We ran LDA on anatase HfO2 (remark: doubtful: it includes the strain energy of another functional's geometry) and found that its energy relative to the P21/c structure is 67.57 meV/atom.